Simulation summary

NiAs-type magnesium selenide, at 300 kelvin by r2SCAN -> cubic forces at classical thermal displacements percent of harmonic 18, four phonon percent of heat carrying phonons scattering 9, tunnelling percent of conductivity 3
RuCa2K3O6 (No. 12), at 300 kelvin by r2SCAN -> cubic forces at classical thermal displacements percent of harmonic 18, four phonon percent of heat carrying phonons scattering 9, tunnelling percent of conductivity 5
Al8C3N4 (No. 166), at 300 kelvin by r2SCAN -> cubic forces at classical thermal displacements percent of harmonic 14, four phonon percent of heat carrying phonons scattering 4, tunnelling percent of conductivity 1
Sr3As4 (No. 43), at 600 kelvin by r2SCAN+rVV10 -> cubic forces at classical thermal displacements percent of harmonic 30, four phonon percent of heat carrying phonons scattering 8, tunnelling percent of conductivity 19
MgAg2SiSe4 (No. 121), at 300 kelvin by r2SCAN+rVV10 -> cubic forces at classical thermal displacements percent of harmonic 22, four phonon percent of heat carrying phonons scattering 30, tunnelling percent of conductivity 26
zincblende GeSi, at 600 kelvin by r2SCAN -> cubic forces at classical thermal displacements percent of harmonic 20, four phonon percent of heat carrying phonons scattering 26, tunnelling percent of conductivity 0.00
NbP2S6 (No. 1), at 600 kelvin by r2SCAN+rVV10 -> cubic forces at classical thermal displacements percent of harmonic 24, four phonon percent of heat carrying phonons scattering 12, tunnelling percent of conductivity 7
TaS4 (C2/c), at 600 K by r2SCAN+rVV10 -> cubic forces at classical thermal displacements percent of harmonic 23, four phonon percent of heat carrying phonons scattering 16, tunnelling percent of conductivity 6